Q: What does PBEsol give for monoclinic InGaAs<sub>2</sub> in Cm?
A: The shortest distance between two atoms is 2.459 Å.

Q: What does PBEsol give for the (001) surface plane of monoclinic PdNiSi<sub>2</sub> in P2<sub>1</sub> (4.6-Å-thick slab)?
A: The surface energy is 0.90 J/m2.

Q: What does r2SCAN give for tetragonal BaPbSn<sub>2</sub>O<sub>6</sub> in P4/mmm?
A: The lattice constant a is 4.110 Å, the lattice constant c is 8.211 Å, the density is 8.116 g/cm³, the mean distance to the nearest neighbour is 2.219 Å and the mean distance from Pb to its 12 nearest neighbours is 2.895 Å.

Task: estimate the rev-vdW-DF2 result for trigonal WRuSi in P31m (remark: doubtful: the average over energy may be far from the value at the Fermi level itself, and can even change the other way).
Answer: density of states within about 0.4 eV of the Fermi level 0.864 states/eV per atom